DFT results

When the point defect Al_i in PdAl [P213] is calculated with RPBE (remark: the same calculation in r2SCAN missed its lab check on diffusion in compounds; its lowest form is Al on Pd's site plus Pd interstitial), the saddle-point energy relative to the unreconstructed defect is 0.10 eV.